First-principles data

Compound  Symmetry  Functional  Calculated band gap [eV]  experiment
tetragonal CmMnSbO  #129  HSE06  0.95  -
triclinic V4O5F7  #1  HSE06  2.47  -
orthorhombic HfTa2C2  #71  r2SCAN  0.00  -
tetragonal Ba4GaAs4  #137  HSE06  0.00  -
orthorhombic CsSrMoF6  #74  HSE06  3.68  -
trigonal LiNbSeS  #164  HSE06  1.02  -
rhombohedral RuNb3(PO4)6  #146  HSE06  2.15  -
K3NaMo2O8  P-3m1  HSE06  6.06  -
CrVO4-type titanium(III) phosphate  -  GW (G0W0@r2SCAN)  2.64  -
monoclinic lithium chromate(V) (Li3CrO4)  #7  HSE06  2.38  -
monoclinic Ca2MgZn2  #15  r2SCAN  0.00  -
orthorhombic Ba2Mg5Sn3  #72  r2SCAN  0.00  -
trigonal SrZnAsH  #156  HSE06  2.07  -
rhombohedral Gd7RuI12  #148  HSE06  0.48  -
monoclinic AgPuBr4  #12  HSE06  2.80  -
tetragonal Mg2NiIr3Ge4  #115  r2SCAN  0.00  -
MnGe(BO3)2  R-3  HSE06  5.08  -
monoclinic Cs2IrH4F10  #14  r2SCAN  0.68  -
orthorhombic Li2Se2O7  #62  r2SCAN  3.94  -
Ba2IrPdZn6  Fm-3m  r2SCAN  0.00  -
triclinic C9H10ClNO  #2  HSE06  2.79  -
triclinic C19H15NO2S  #2  HSE06  2.93  -
hexagonal indium monosulfide (InS)  #187  HSE06  1.66  InS (orthorhombic, Pnnm): band gap 1.9 eV
monoclinic K4Nb2O7  #12  HSE06  5.53  -